F⁻ attack on a SiH(GeH3)2-GeH3 cluster representing SiGe with Si–Ge bond rupture in aqueous medium, plus 3 explicit H2O, etchant conc. 1 M, proceeding associatively
functional: ωB97M-V/SMD//B3LYP-D4
remark: this method missed its lab check; ωB97M-V's barriers for Ge and SiGe are far above those from measured etch rates
gas-phase electronic contribution to the activation free energy at 25 °C: -30.2 kJ/mol
implicit solvation term in ΔG‡ (25 °C): 73.6 kJ/mol
zero-point energy contribution to the Gibbs free energy of activation at 25 °C: -6.7 kJ/mol
thermal enthalpy contribution to the Gibbs free energy of activation at 25 °C: -0.2 kJ/mol
−TΔS‡ at 25 °C: 56.6 kJ/mol

the aqueous cleavage of the Si-O bond of Si(C3H7)(OH)2-OSiH3 (a cluster model of a low-k film or a silane's monolayer) by HF with H3O⁺, 3 further explicit waters, etchant at 1 mol/L, its parts already together, associative path
functional: ωB97M-V/SMD//B3LYP-D4
remark: this method missed its lab check
gas-phase electronic contribution to the activation free energy at 25 °C: -64.4 kJ/mol
implicit solvation term in ΔG‡ (25 °C): 65.8 kJ/mol
zero-point energy contribution to the Gibbs free energy of activation at 25 °C: 8.7 kJ/mol
thermal enthalpy contribution to the Gibbs free energy of activation at 25 °C: -1.0 kJ/mol
−TΔS‡ at 25 °C: 58.7 kJ/mol